First-principles data

| Compound | Space group | Method | Volume per atom [Å3/atom] |
|---|---|---|---|
| Pd$_{3}$Ag | Cmmm, orthorhombic | DFT-PBEsol | 15 |